First-principles data

## bare bixbyite In2O3(111), ligand transfer O* + POCl3 → O-POCl2* + Cl*, which hands Cl to a top In atom (originally bonded to 5 O), 1.78 nm² cell
r²SCAN+rVV10 results
remark: the ligand ends on another atom
Cl-In distance after reaction between the atoms meant to be bonded: 3.71 Å
bond distance of the new P–O bond in the final state: 1.54 Å